Simulation summary

transition-state theory on rev-vdW-DF2//r2SCAN+rVV10 predicts that the reaction HfCp2Me2 → C12H15Hf* + H* (by C-H scission; HfCp2Me2 = bis(cyclopentadienyl)dimethylhafnium) at a full inhibitor layer of (dimethylamino)trimethylsilane (bound by SiMe3(NMe2) → SiC5H14N* + ½ H2; 1.9 per nm²) on clean ruthenium (0001) surface (in-plane cell area 1.57 nm², pressure of the gas 10 Pa) (remark: not checked against measurements; the inhibitors move aside, over an unknown barrier; with estimated vibrations) has a Arrhenius activation energy of the reaction from the adsorbed state (250 °C) of 0.40 eV, a log10 of the rate constant of the reaction from the adsorbed state in s⁻¹ (250 °C) of 6.7, a log10 of the reverse rate constant in s⁻¹ (250 °C) of 4.0 and a log10 of the reaction probability per collision (250 °C) of -7.1.

transition-state theory on optB88-vdW//r2SCAN+rVV10 gives bis(acetylacetonato)dicarbonylruthenium adsorbed on clean platinum (111) surface (in-plane cell area 1.67 nm², pressure of the gas 10 Pa) (remark: not checked against measurements; its electronic state is in doubt; the adsorbed molecule has a nearly broken bond) a log10 of the equilibrium fractional coverage by the intact molecule, ignoring reactions (250 °C) of 0.0.

r2SCAN+rVV10 gives the reaction CCTBA → Co2(CO)5(C6H10)* + CO* (CCTBA = dicobalt hexacarbonyl tert-butylacetylene) at a full inhibitor layer of butanethiol (bound by BuSH → C4H9S* + ½ H2; 5.6 per nm²), less one molecule per cell, on pristine (100) surface of TiN (supercell area of 1.78 nm²) (remark: not checked against measurements; from a constrained structure, not a true saddle; the reference layer relaxed to a lower form) a transition-state energy (relative to the separated reactants) of 4.27 eV and a shift of the transition-state energy by the inhibitor (inhibited less uninhibited surface, each at its best site) of 6.25 eV.

r2SCAN+rVV10 gives HfCl4 adsorbed on a full inhibitor layer of butanethiol (bound by BuSH → C4H9S* + ½ H2; 6.5 per nm²), less one molecule per cell, on pristine (110) surface of NiAl (supercell area of 0.92 nm²) (remark: not checked against measurements; the reference layer relaxed to a lower form) a molecular adsorption energy (negative if bound) of -0.38 eV.

r2SCAN+rVV10 gives the reaction F* + Hf(MeCp)2Me(OMe) → OMe* + Hf(MeCp)2MeF (Hf(MeCp)2Me(OMe) = methoxo(methyl)bis(methylcyclopentadienyl)hafnium) on amorphous HfO2 with 6.7 F per nm² (1.19 nm² cell) (remark: one patch of a glass that a learned potential made; the slab has a lower form) a length of the new O-Hf bond in the product of 1.90 Å.

transition-state theory on rev-vdW-DF2//r2SCAN+rVV10 gives the reaction O-H* + HfCl4 → O-HfCl3* + HCl on GaN(0001) with three OH and one H2O per four surface Ga atoms (in-plane cell area 1.05 nm², pressure of the gas 10 Pa) (remark: this method missed its lab check on sticking probabilities; a lower path may exist; includes a surface proton's move; other bonds change too; the polar slab has an unscreened field; the slab has a lower form) a Arrhenius activation energy of the reaction from the adsorbed state (250 °C) of 0.28 eV and a log10 of the rate constant of the reaction from the adsorbed state in s⁻¹ (250 °C) of 9.7.

r2SCAN+rVV10 gives the reaction Ru(tmm)(CO)3 → Ru(tmm)(CO)2* + CO (Ru(tmm)(CO)3 = tricarbonyl(trimethylenemethane)ruthenium) at a full inhibitor layer of (dimethylamino)dimethyl(3,3,3-trifluoropropyl)silane (bound by SiMe2(C2H4CF3)(NMe2) + H* → SiC5H10F3* + C2H7N; 2.1 per nm²), less one molecule per cell, on amorphous SiO2 surface with an OH density of 4.1 nm⁻² (supercell area of 1.45 nm²) (remark: one patch of a glass that a learned potential made; the slab has a lower form) a reacting Ru-O distance at the transition state of 2.72 Å and a reacting Ru-C distance at the transition state of 2.85 Å.

transition-state theory on rev-vdW-DF2//r2SCAN+rVV10 gives the reaction B2H6 → B2H5* + H* (with further changes of bonds) on Ge(100) (2×1) reconstructed surface with every dimer atom capped by one H (in-plane cell area 1.28 nm², pressure of the gas 10 Pa) (remark: this method missed its lab check on sticking probabilities; a lower path may exist; other bonds change too; the product can fall back, so it assumes a further step that takes 1 s; with estimated vibrations) a log10 of the net rate per site in s⁻¹, ignoring competing reactions (150 °C) of -28.5, a log10 of the net rate per site in s⁻¹, ignoring competing reactions (250 °C) of -25.2, a log10 of the net rate per site in s⁻¹, ignoring competing reactions (350 °C) of -23.0 and a log10 of the net rate per site in s⁻¹, ignoring competing reactions (450 °C) of -21.4.

optB88-vdW//r2SCAN+rVV10 predicts that the reaction O-H* + HfCp(OMe)3 → O-Hf(OMe)3* + CpH (HfCp(OMe)3 = (cyclopentadienyl)trimethoxohafnium) on disordered RuO2 layer on Ru(0001), with 3.8 OH per nm² (a model of ruthenium's native oxide) (supercell area of 1.57 nm²) (remark: not checked against measurements; its electronic state is in doubt; one patch of a glass that a learned potential made) has a reaction energy (from the separated reactants to the adsorbed products) of -1.17 eV and a reaction energy (from the separated reactants to the separated products, with the surface annealed) of -0.50 eV.

rev-vdW-DF2//r2SCAN+rVV10 predicts that the reaction N-H* + Ru(EtCp)2 → N-Ru(EtCp)* + EtCpH (Ru(EtCp)2 = bis(ethylcyclopentadienyl)ruthenium) at a full inhibitor layer of (3-aminopropyl)triethoxysilane (bound by APTES → SiC9H22NO3* + H*; 1.7 per nm²) on amorphous Si3N4 with 4.3 NH2 and 4.3 NH per nm² (1.16 nm² cell) (remark: not checked against measurements; an unconfirmed saddle; its edge-sharing tetrahedra may be unusually reactive; one patch of a glass that a learned potential made; the reference layer relaxed to a lower form; the slab has a lower form) has a transition-state energy (relative to the separated reactants) of 1.99 eV, an activation barrier (from the adsorbed state) of 2.77 eV and a shift of the transition-state energy by the inhibitor (inhibited less uninhibited surface, each at its best site) of 0.36 eV.

transition-state theory on optB88-vdW//r2SCAN+rVV10 gives the reaction [C4H9S]* + MoCp2H2 → H* + [C4H9S]MoH(C5H5)2 (MoCp2H2 = bis(cyclopentadienyl)dihydridomolybdenum) at a full inhibitor layer of butanethiol (bound by BuSH → C4H9S* + ½ H2; 6.1 per nm²), less one molecule per cell, on bare W(110) (1.48 nm² cell, gas at 10 Pa) (remark: not checked against measurements; from a constrained structure, not a true saddle; other bonds change too; the reference layer relaxed to a lower form; the top may be a constrained point on the way into the layer; with estimated vibrations) a log10 of the net rate per site in s⁻¹, ignoring competing reactions (150 °C) of -32.8, a log10 of the net rate per site in s⁻¹, ignoring competing reactions (250 °C) of -26.7 and a log10 of the net rate per site in s⁻¹, ignoring competing reactions (350 °C) of -22.5.

transition-state theory on r2SCAN+rVV10 predicts that MoCl5 adsorbed on a full inhibitor layer of pyridine (bound by pyridine → C5H4N* + ½ H2; 5.2 per nm²), less one molecule per cell, on bare cubic TaN(100), distorted (1.54 nm² cell) (remark: not checked against measurements; each molecule is taken to wait as the bound ion; the adsorbed precursor is ionized, so this holds only at about one per cell; the ideal slab's distortion is peculiar to this cell; with estimated vibrations) has a Arrhenius activation energy of molecular desorption (400 °C) of 2.34 eV, a log10 of the prefactor of molecular desorption in s⁻¹ (400 °C) of 16.8, a log10 of the rate constant of molecular desorption in s⁻¹ (250 °C) of -5.8, a log10 of the rate constant of molecular desorption in s⁻¹ (400 °C) of -0.7 and a log10 of the rate constant of molecular desorption in s⁻¹ (550 °C) of 2.5.